Simulation summary

Compound & Space group & Theory & Remark & Result \\
\hline
GaBr$_2$ (digallium tetrabromide) & P$\bar{3}$m1 & hybrid DFT (HSE06) & doubtful: it includes the strain energy of another functional's geometry & energy relative to the Cm structure 329.8 meV/atom \\
VRuPdSi3 & Pmm2 & OFR2 & doubtful: it includes the strain energy of another functional's geometry & formation energy -0.29 eV per atom \\